First-principles data

At the DFT-r2SCAN level, Ag$_{4}$Mg$_{8}$ZnAl$_{3}$Te$_{16}$ (Pm) shows a magnetic moment of 0.00 μB per atom.